Calculated properties

formula	space group	system	method	remark	result	experimental value
MoSi2C3	Imm2	(010) surface, 19.2 Å film	r2SCAN	doubtful: it includes the strain energy of another functional's geometry	surface energy γ 1.73 J m-2	-
orthorhombic B2Ru	-	Au at the Ru position, substitution level 1/8	rev-vdW-DF2	-	density of states within about 0.4 eV of the Fermi energy 0.355 states/eV per atom	-
C3Mo2Nb2Ta2(001) slab	C2/m, No. 12	film 7.0 angstroms in thickness	PBEsol	-	avg. NN distance rNN 2.127 Å; film thickness measured between the outermost atomic centers 4.894 Å; shortest interatomic contact 2.111 Å	-
C3Ge2Si6Sn(010) slab	Cm, No. 8	film 10.8 angstroms in thickness	r2SCAN+SOC	-	work function 4.89 eV	-
Mn2Sb(100) slab	P4/nmm, No. 129	film 7.7 angstroms in thickness	MACE-MPA-0 (machine-learned potential)	not the ground state	surface energy γ 1.00 J m-2	-
CsI	-	(110) film, thickness ≈ 11 Å, Rb substituted for the outermost Cs	LDA	-	calculated smallest direct gap 3.131 eV	-
Cu2Sb	P4/nmm	(001) surface, 18.4 Å film	PBE	doubtful	density of states within about 0.2 eV of the Fermi energy 0.383 states/eV per atom	-
BaZn2Sn2	P4/nmm	(100) surface, 4.7 Å film	PBEsol	-	density of states within about 0.2 eV of the Fermi energy 0.391 states/eV per atom	-
Al2As5Ga2In4Sb3	Pm, No. 6	-	PET-OMAD-S (machine-learned potential)	-	ΔHf -0.17 eV/atom	-
NbS3TeW	P3m1, No. 156	As at the S position (site 2 of 3), substitution level 1/12	PBE	doubtful: it includes the strain energy of another functional's geometry	substitution energy E_sub 1.61 eV	-
AlCoCu(110) slab	F-43m, No. 216	film 7.9 angstroms in thickness	r2SCAN	doubtful: the cells may differ in a second way, such as a distortion that only some of them made, so their differences needn't come from the stated change	magnetic moment per atom 0.48 μB per atom	-
t-O2Zr(100) slab	-	film 7.2 angstroms in thickness	revPBE	-	EA 2.38 eV	O2Zr (phase not stated): electron affinity 2.07 eV